amorphous In-Zn oxide (In:Zn = 2:1), O atom (neighbours In at 2.12 Å (which has 5 O), In at 2.13 Å (5 O), In at 2.18 Å (5 O)), defect-free, quenched sample 5, 1 eV broadening, energy scale calibrated to ZnO's measured peak / LAK with a full core hole on r2SCAN geometries (remark: not checked against measurements; a learned potential made the glass) / peak cross-section of the O K-edge absorption (1st of 2 peaks): 1.05 Mb / peak cross-section of the O K-edge absorption (2nd of 2 peaks): 0.89 Mb
amorphous In-Ga oxide (In:Ga = 1:2), O atom (of a hydroxyl; neighbours Ga at 2.08 Å (which has 5 O), Ga at 2.13 Å (5 O), In at 2.20 Å (6 O); H at 1.000 Å; 1.0 Å from the defect) at interstitial H (charge +1; as a hydroxyl; nearest metals In at 2.5 Å, In at 2.5 Å, In at 2.7 Å, Ga at 2.7 Å and Ga at 2.7 Å), 1 eV broadening, energy scale calibrated to ZnO's measured peak / r2SCAN with half a core hole (remark: not checked against measurements; a learned potential made the glass) / peak cross-section of the O K-edge absorption (1st of 2 peaks): 0.83 Mb / peak cross-section of the O K-edge absorption (2nd of 2 peaks): 1.78 Mb
amorphous InZnO_x (In/Zn = 1/5), O atom (neighbours Zn at 1.94 Å (which has 4 O), Zn at 1.99 Å (4 O), Zn at 2.10 Å (5 O), In at 2.15 Å (6 O); 3.1 Å from the defect) at an O vacancy (charge +2; the missing O was bonded to 4 Zn; nearest metals Zn at 2.2 Å, Zn at 2.2 Å, Zn at 2.3 Å, Zn at 2.6 Å and In at 2.9 Å), smeared by 1 eV, energy axis anchored to the peak position measured for ZnO / r2SCAN with half a core hole (remark: not checked against measurements; a learned potential made the glass) / peak cross-section of the O K-edge absorption (1st of 2 peaks): 1.13 Mb / peak cross-section of the O K-edge absorption (2nd of 2 peaks): 0.79 Mb
amorphous Ga-Zn oxide (Ga:Zn = 1:2), O atom (neighbours Ga at 1.84 Å (which has 4 O), Zn at 2.03 Å (5 O), Zn at 2.04 Å (5 O), Zn at 2.04 Å (4 O)), defect-free, quenched sample 1, 1 eV broadening, energy scale calibrated to ZnO's measured peak / LAK with a full core hole on r2SCAN geometries (remark: not checked against measurements; a learned potential made the glass) / peak cross-section of the O K-edge absorption (1st of 2 peaks): 1.01 Mb / peak cross-section of the O K-edge absorption (2nd of 2 peaks): 0.59 Mb